HfZr3STe7 (space group P3m1) / r²SCAN+rVV10 / DOS within ~0.4 eV of E_F 0.256 states/eV per atom
In₅PAs₄ (space group No. 119), (001) in-plane biaxial strain of -1.2% / r²SCAN / minimum optical phonon frequency ω_min at the Γ point (imaginary modes negative) 44.46 cm^-1
InAg₄La (space group No. 216) / vdW-DF / calculated band gap 0.20 eV
SnSi₃ (space group No. 156) / GFN1-xTB (tight binding) / volume 24.1 Å^3/atom
Mg4NiCu (space group I422) / PET-OMat-S (machine-learned potential) / volume 17.5 Å^3/atom
LaNiAl2 (space group Cmcm) / r²SCAN / DOS within ~0.2 eV of E_F 0.534 states/eV per atom
Ru₃WTa₄ (space group No. 139) / LDA+SOC / DOS within ~0.2 eV of E_F 0.839 states/eV per atom
HfSr₂Se₄ (space group No. 139) / GGA-PBEsol / C44 14.96 GPa / ν (Hill average) 0.317 / speed of sound (longitudinal, polycrystalline) 3.931 km/s / v_t (polycrystal) 2.034 km/s / θ_D from the mean sound velocity 221.6 K